crystal, symmetry, system, theory, calculated Eg [eV]
ordered Sn0.2Si0.8C, I-4m2, -, DFT-r2SCAN, 1.44
niobium selenide NbSe2, -, "sheet, lattice fixed to that of NbS2", DFT-PBEsol, 0.00